| compound | symmetry | case | method | remark | result | experimental value |
|---|---|---|---|---|---|---|
| reaction S2F2(g) → SSF(g) + F(g) | - | parent molecule: disulfur difluoride | ωB97M-V//ωB97X-D3(BJ) | not checked against measurements | D_0 3.23 eV | - |
| interstitial H in a stack of monoclinic HfO2(010) between Pt(111) electrodes | - | 8.8 Å from the electrode's outer plane at interface 2, in the monoclinic HfO2, 9.4×10¹³ per cm² | r2SCAN | one site in one model | defect charge state q at the Fermi level of the electrode 1 e; Bader charge transfer from defect to electrode, in electrons gained by the electrode 0.39; Bader partial charge of H 0.59 e; closest-neighbor bond length of the H atom, to O 0.970 Å | - |
| reaction in which aqueous F⁻ cleaves the Ge-H bond of GeF3-H | - | associative pathway, 3 additional explicit waters, etchant concentration 1 mol/L | PBE0-D3(BJ)/SMD//B3LYP-D4 | this method missed its lab check; no saddle was found, so a constrained structure stands in for it | first transition-state free energy with respect to infinitely separated reactants (germanium–oxygen bond formation and hydrogen transfer, 25 °C) 52.4 kJ/mol | - |
| rutile TiO2 | - | (100) film clamped to the lattice of MoO2, space group C2, the ideal rutile cell's axes | LDA | the same calculation in PBEsol on the r2SCAN+rVV10 structure missed its lab check; one mode may be slightly unstable | optical relative permittivity parallel to a 6.82; electronic dielectric constant ε∞ along b 7.23; ε∞ along c 8.86 | - |
| Si(100)-(2×1), with one H on each dimer atom | - | etch step (*Si)2(*SiH)GeF + HF(g) + H2O(g) → (*Si)(*SiH)GeF2 + *SiH + H2O(g) (HF breaking the Ge-Si back bond, with H2O as the proton's relay; Ge in place of the reacting Si atom), 1.18 nm² cell | r²SCAN+rVV10 | - | length of the newly formed Ge-F bond in the product 1.74 Å; length of the newly formed Si-H bond in the product 1.49 Å | - |
| niobium metal | #229 | Ir_Nb center | RPBE + defect scattering theory | - | dilute-limit defect resistivity per at.% 1.88 μΩ cm per at.% | - |
| YCu | Pm-3m | - | r2SCAN | - | unit-cell parameter a 3.463 Å | a = 3.476 Å (CsCl type, 298 K) |
| CoSi | P213 | free-standing 1.75 nm thick (100) film, 32 atomic layers, both faces Co/Si-terminated and cut 1.32 Å above the next Co/Si layer | r2SCAN | magnetic here, unlike the bulk, perhaps spuriously | separation of atomic planes 1 and 2 from the top after relaxation 0.153 Å; separation of atomic planes 2 and 3 from the top after relaxation 1.198 Å; relaxed interlayer distance between layers 3 and 4 from the top (negative because their order is reversed) -0.091 Å | - |
| aluminium nitride | #186 | γ-line for a rigid shift of 1/3[1-100] on the (0001) plane, glide set, 3% tensile strain normal to the slip plane, including the work done against the constant normal stress | r2SCAN | - | magnitude of the slip vector 1.794 Å | - |
| the gas-phase reaction PH2(SiH3) → PH2 + SiH3 | - | - | PBE0-D3(BJ) | - | DH_298 (bond dissociation enthalpy) 292.3 kJ/mol; ΔrS(298 K, 1 bar) 150 J/(mol K) | - |
| ZrCp(NMe2)3 adsorbed on bare Ni(111) | - | intact molecule, surface coverage 1.20 nm^-2 | rev-vdW-DF2 | the same calculation in r2SCAN+rVV10 missed its lab check | E_slab+ads − E_slab − E_ads,free -2.06 eV | - |
| polar orthorhombic ZrO2 (space group Pca2_1) with 6.25% of the cations replaced by Lu and 6.25% by Nb | - | fully relaxed Zr28Lu2Nb2O64 supercell, one special quasi-random structure | HSE06 | not checked against measurements | a lattice parameter 5.271 Å; b-axis lattice constant 5.059 Å; lattice constant c 5.086 Å | - |